{"compound": "reaction SiH₂I₂* → SiHI₂* + H* on Si-terminated IrSi(011) (axes b < a < c) precovered with 8.9 Cl per nm²", "system": "1.57 nm² cell", "method": "harmonic transition-state theory on optB88-vdW//rev-vdW-DF2", "remark": "the same calculation in rev-vdW-DF2 missed its lab check on clean surfaces' barriers; only an estimate, as no saddle converged", "log10 of the backward rate constant in s⁻¹ (300 °C, per site at unit coverages)": -2.7, "log10 of the reaction probability per collision from the gas (300 °C, if the layer doesn't block it)": -9.4}
{"compound": "the reaction NiCl2* + SiH3* → NiCl* + SiH3Cl* on Ni/Si-terminated NiSi(010) (axes b < a < c)", "method": "harmonic transition-state theory on RPBE//rev-vdW-DF2", "log10 of the backward rate constant in s⁻¹ (300 °C, per site at unit coverages)": 7.9}
{"compound": "the reaction AlH(EtCp)* → AlH* + (EtCp)* on Al-terminated NiAl(100)", "method": "harmonic transition-state theory on RPBE//rev-vdW-DF2", "remark": "the barrier may be far too high, as the path may not begin at the reactant's lowest pose; no saddle, as the path falls straight to the products", "log10 of the backward rate constant in s⁻¹ (300 °C, per site at unit coverages)": -1.4}
{"compound": "reaction Si2H6* → 2 SiH3* on Si-terminated tetragonal WSi2(112) precovered with 14.5 Si per nm²", "system": "1.24 nm² cell", "method": "harmonic transition-state theory on optB88-vdW//rev-vdW-DF2", "remark": "the same calculation in rev-vdW-DF2 missed its lab check on clean surfaces' barriers; the surface itself rearranges; the layer rearranges into a lower form than its reference; the search may have missed a lower arrangement of the layer", "log10 of the backward rate constant in s⁻¹ (300 °C, per site at unit coverages)": -16.9}
{"compound": "the reaction SiH2Cl2* → SiHCl2* + H* on Si-terminated PtSi(011) (axes b < a < c) precovered with 17.7 Pt per nm²", "system": "1.58 nm² cell", "method": "harmonic transition-state theory on optB88-vdW//rev-vdW-DF2", "remark": "the same calculation in rev-vdW-DF2 missed its lab check on clean surfaces' barriers; an adsorbed state may be short-lived", "log10 of the backward rate constant in s⁻¹ (300 °C, per site at unit coverages)": 2.1}
{"compound": "reaction Cu(dmap)2* + H* → Cu(dmap)* + Hdmap* on Al-terminated θ-CuAl2(001)", "system": "Hdmap: 1-dimethylamino-2-propanol, dmap: 1-dimethylamino-2-propoxide", "method": "harmonic transition-state theory on r²SCAN+rVV10//rev-vdW-DF2", "remark": "the same calculation in rev-vdW-DF2 missed its lab check on barriers", "log10 of the backward rate constant in s⁻¹ (300 °C, per site at unit coverages)": 5.4}
{"compound": "reaction Rh(EtCp)(cod)* + O* → Rh(cyclo[CCH2CH2CHCHCH2CH2CH])(EtCp)* + OH* on Rh(100)", "system": "cod: 1,5-cyclooctadiene", "method": "harmonic transition-state theory on RPBE//rev-vdW-DF2", "remark": "an adsorbate's ring lies on the surface, and has nearly left its metal", "log10 of the backward rate constant in s⁻¹ (300 °C, per site at unit coverages)": -6.1}
{"compound": "reaction Ru(cymene)* + O* → Ru(cyclo[C(C(CH3)2)CHCHC(CH3)CHCH])* + OH* on Ru(10-11)", "system": "cymene: p-cymene", "method": "harmonic transition-state theory on r²SCAN+rVV10//rev-vdW-DF2", "remark": "the same calculation in rev-vdW-DF2 missed its lab check on barriers; an adsorbate's ring lies on the surface, and has nearly left its metal; the barrier may be too low, as DFT didn't follow the whole path", "log10 of the backward rate constant in s⁻¹ (300 °C, per site at unit coverages)": -2.3}
{"compound": "N₂H₄* + CH₃O* → CH₃OH* + NH₂NH* on HfN(100) (Hf/N termination)", "method": "harmonic transition-state theory on r²SCAN+rVV10//rev-vdW-DF2", "remark": "the same calculation in rev-vdW-DF2 missed its lab check on barriers", "log10 of the backward rate constant in s⁻¹ (300 °C, per site at unit coverages)": 12.2}
{"compound": "decomposition of HI* to H* and I* on the (101̄2) surface of TaSi₂, Si-terminated and precovered with 6.5 I per nm²", "system": "1.53 nm² cell", "method": "harmonic transition-state theory on RPBE//rev-vdW-DF2", "remark": "the surface itself rearranges; the barrier may be too high, as the path starts above the reactants' lowest state; the layer rearranges into a higher form than its reference, and a lower one may exist; the search may have missed a lower arrangement of the layer", "log10 of the backward rate constant in s⁻¹ (300 °C, per site at unit coverages)": 7.8}
{"compound": "surface reaction MoOCl(a) → MoO(a) + Cl(a) on the Si termination of Mo₃Si(110) in the presence of 14.8 preadsorbed Si atoms per nm²", "system": "1.35 nm² cell", "method": "harmonic transition-state theory on optB88-vdW//rev-vdW-DF2", "remark": "the same calculation in rev-vdW-DF2 missed its lab check on clean surfaces' barriers; the surface itself rearranges; an adsorbed state may be short-lived; the layer rearranges into a higher form than its reference, and a lower one may exist; the layer has a lower arrangement that the search missed", "log10 of the backward rate constant in s⁻¹ (300 °C, per site at unit coverages)": 7.7}
{"compound": "Ru(C₂H₅)Cl(CO)₃* + H* → RuCl(CO)₃* + C₂H₆* on RuAl(110) (Al/Ru termination)", "method": "harmonic transition-state theory on RPBE//rev-vdW-DF2", "log10 of the backward rate constant in s⁻¹ (300 °C, per site at unit coverages)": -2.2}
{"compound": "SiCl₃OC(CH₃)(CHC(CH₃)(O))* → acac* + SiCl₃* over ScSi(010), Sc/Si termination, axes c < a < b", "system": "acac: acetylacetonate", "method": "harmonic transition-state theory on RPBE//rev-vdW-DF2", "remark": "the path may rise further; it probably has a faster way to split; only an estimate, as no saddle converged", "log10 of the backward rate constant in s⁻¹ (300 °C, per site at unit coverages)": -5.7, "log10 of the reaction probability per collision from the gas (300 °C)": 0.0}
{"compound": "reaction SiH₃CH₃* → CH₃* + SiH₃* on Si-terminated C54-TiSi₂(111) precovered with 17.6 Ti per nm²", "system": "1.36 nm² cell", "method": "harmonic transition-state theory on r²SCAN+rVV10//rev-vdW-DF2", "remark": "the same calculation in rev-vdW-DF2 missed its lab check on clean surfaces' barriers; the program warned about an electronic state; an adsorbed state may be short-lived; the barrier may be far too high, as the path may not begin at the reactant's lowest pose; the path may rise further; only an estimate, as no saddle converged; further bonds break past the saddle", "log10 of the backward rate constant in s⁻¹ (300 °C, per site at unit coverages)": -7.1}
{"compound": "the reaction N(CH3)2* → CH3NCH2* + H* on Al-terminated Al3Ti(110) precovered with 11.4 C per nm²", "system": "1.4 nm² cell", "method": "harmonic transition-state theory on rev-vdW-DF2", "remark": "this method missed its lab check on clean surfaces' barriers; the surface itself rearranges; the barrier may be too high, as the path starts above the reactants' lowest state; may include a further rebuilding of the surface", "log10 of the backward rate constant in s⁻¹ (300 °C, per site at unit coverages)": 6.7}
{"compound": "Ir(CH₂CHCH₂)(CO)₃(a) → Ir(CH₂CHCH)(CO)₃(a) + H(a) on the Ir(111) facet", "method": "harmonic transition-state theory on optB88-vdW//rev-vdW-DF2", "remark": "the same calculation in rev-vdW-DF2 missed its lab check on barriers; the barrier may be far too high, as the path may not begin at the reactant's lowest pose; it probably has a faster way to split", "log10 of the backward rate constant in s⁻¹ (300 °C, per site at unit coverages)": 6.4, "log10 of the reaction probability per collision from the gas (300 °C)": 0.0}